DFT results

[r2SCAN] ScVB4 (P6/mmm): cell volume per atom = 8.8 Å3/atom
[r2SCAN] rock-salt ScSb (Fm-3m): density = 5.44 g/cm^3, E_hull (compound itself excluded from the hull) = -209 meV per atom, crystal binding energy relative to isolated atoms = 4.41 eV atom⁻¹, DOS at EF = 0.14 per eV per atom [lab value: cohesive energy 774 kJ/mol (heats of formation)]
[r2SCAN] (0001) CdGeTeO6 surface (P312) (remark: may be polar): specific surface energy = 1.94 J/m2
[HSE06] AlGeSe (R-3m): calculated Eg = 1.39 eV
[r2SCAN] CuBeSi3As5 (P1): density = 4.44 g/cm^3, E_hull (compound itself excluded from the hull) = 10 meV per atom, crystal binding energy relative to isolated atoms = 3.78 eV atom⁻¹
[r2SCAN] Cs2TiSnMo2O8(AsO4)2 (P-1): cell volume per atom = 17.9 Å3/atom
[r2SCAN] MgZnTiGeN4 (I-4): shear modulus = 75 GPa, modulus of elasticity in tension = 196 GPa
[HSE06] BiCd2BF4 (C2): calculated minimum direct energy gap = 1.78 eV, density = 4.22 g/cm^3, E_hull (compound itself excluded from the hull) = -3 meV per atom